DFT results

hydroxylated monoclinic HfO2(-111), with 2.3 terminal OH and 2.3 bridging OH per nm², surface O atom (bonded to 3 Hf, and to Ti of the adsorbate; 1.2 Å below the adsorbate-free surface's top heavy atom) beside intact adsorbed Ti(OiPr)4, coverage 0.57 per nm² | r2SCAN ΔSCF on r2SCAN+rVV10 geometries (remark: its lab check passed, but had no case like this) | core-level O 1s binding energy (from the vacuum level of the adsorbate-free surface, calibrated to one measured line): 534.92 eV | core-level O 1s binding-energy shift (relative to the substrate's own line): -0.28 eV | initial-state part of the O 1s shift (relative to the substrate's own line): -0.21 eV | final-state (screening) part of the O 1s shift (relative to the substrate's own line): -0.07 eV
fluorinated wurtzite ZnO(10-10), with 11.9 F per nm², O atom (bonded to H and C; donating an H bond to O) of intact adsorbed hexafluoroacetylacetone (enol), coverage 0.75 per nm² | r2SCAN ΔSCF on r2SCAN+rVV10 geometries (remark: its lab check passed, but had no case like this; the surface is metastable, as it has a lower form; at best metastable, as a reacted form is lower; a bond of the surface opens; less sure, as electrons probably drifted into a level that the hole pulls down) | core-level O 1s binding energy (from the vacuum level of the adsorbate-free surface, calibrated to one measured line): 540.88 eV | core-level O 1s binding-energy shift (relative to the substrate's own line): 3.71 eV | final-state (screening) part of the O 1s shift (relative to the substrate's own line): 1.71 eV